DFT results

amorphous Si2N2O with 1.7 NH2, 3.4 OH and 3.4 NH per nm², C atom (in C5HF6O2, which has no bond to the surface; bonded to 3 F and C; one of 2 alike) of reacted hexafluoroacetylacetone (enol) (split into C5HF6O2 (with no bond to the surface) and H (on N)), adsorbed at a surface density of 0.85 × 10¹⁴ per cm²; r2SCAN ΔSCF on r2SCAN+rVV10 geometries (remark: its lab check passed, but had no case like this; one small patch, and a learned potential made the glass; the surface is metastable, as it has a lower form; other products may be lower); C 1s XPS binding energy referred to the vacuum level of the surface before adsorption and calibrated to a single measured peak 296.53 eV